Simulation summary

## pentatitanium trisilicide (Ti₅Si₃) in P6₃/mcm, Sᵢ migration, at the highest saddle for diffusion in three dimensions, S next to 2 Si and 5 Ti, host Si displaced off the lattice sites
r2SCAN results
lower local-mode energy ħω_⊥ of sulfur transverse to the path (frozen host): 41 meV
energy ħω of the higher of the two S modes transverse to the diffusion path (frozen lattice): 60 meV